Simulation summary

[DFT-r2SCAN] Hf₄ZnGa₁₁ [P4mm, #99], (001) face: specific surface energy = 1.28 J/m2
[DFT-r2SCAN] TaVHgC [P-3m1, #164], (0001) face: specific surface energy = 0.71 J/m2
[r2SCAN+rVV10] Be₂GeSiP₄ [I-42m, #121], (101) face: specific surface energy = 1.47 J/m2
[DFT-r2SCAN] LaNiZn [Pnma, #62], (101) face, without spin polarization: specific surface energy = 0.98 J/m2
[DFT-r2SCAN] YTaN2 [P63/mmc], (10-11) surface: specific surface energy = 2.23 J/m2
[DFT-r2SCAN] Ni₂Pt₂H [R-3m, #166], (0001) face: specific surface energy = 1.09 J/m2
[DFT-r2SCAN] Co₃Ir₃Al₂ [P4/mmm, #123], (104) face: specific surface energy = 2.28 J/m2
[DFT-r2SCAN] Sc2Re3Os [P63/mmc], (11-20) surface: specific surface energy = 2.71 J/m2
[DFT-r2SCAN] AcNi2As2 [Imm2], (100) surface, no spin: specific surface energy = 0.92 J/m2
[DFT-r2SCAN] Li₄Pt₇As₆ [Im-3m, #229], (211) face: specific surface energy = 0.80 J/m2
[r2SCAN+rVV10] La₃WO₆Cl₃ [P6₃/m, #176], (10-10) face: specific surface energy = 0.69 J/m2
[DFT-r2SCAN] BaPbSe₂ [P2₁/c, #14], (010) face: specific surface energy = 0.22 J/m2
[DFT-r2SCAN] KBiO(SO₄) [P-1, #2], (10-1) face: specific surface energy = 0.24 J/m2
[DFT-r2SCAN] Cd₂Al₂O₅ [Cc, #9], (21-1) face: specific surface energy = 1.33 J/m2
[DFT-r2SCAN] Mg6TiO8 [C2/m], (110) surface (remark: may be polar): specific surface energy = 2.23 J/m2
[DFT-r2SCAN] rhombohedral Ba₂BiTaO₆, (11-20) face: specific surface energy = 0.56 J/m2